MnRu2Li (R-3m), at 6 GPa / PET-OMat-S (machine-learned potential) / volume: 12 Å³ per atom
Hf-Zr-Ru-Rh compound Hf2Zr2RuRh3 (Pm), Amm2-ordered, unlike-pair fraction 40% / AM05 / density of states within about 0.4 eV of the Fermi level: 0.482 states/eV per atom
monoclinic Nb12WO33, under biaxial strain of -0.5% in the (100) plane / r2SCAN meta-GGA / volume: 14 Å³ per atom
Nb-Mn-Ir-Al compound NbMnIrAl (F-43m) / HSE06 hybrid DFT / energy of formation: -0.4 eV per atom
Ba2UP2O10 (C2/m) / HSE06 hybrid DFT / calculated smallest direct gap: 4.378 eV
SnPtO4 (tin platinum oxide) (Cmmm), under biaxial strain of +0.75% in the (100) plane / DFT (PBEsol) / calculated band gap: 0.0 eV
UCo5Si3 (uranium cobalt silicide) (P4/mmm), under biaxial strain of +1.5% in the (001) plane / HSE06 hybrid DFT / net moment: 0.8 μB per atom
PbSiP2 (I-42d) / PET-MAD-S 1.6 (machine-learned potential) / volume: 23 Å³ per atom